Computed values

Compound & Symmetry & Theory & Remark & ΔHf [eV atom⁻¹] \\
\hline
GeGa2Te4 & R3m & r2SCAN & doubtful: it includes the strain energy of another functional's geometry & -0.16 \\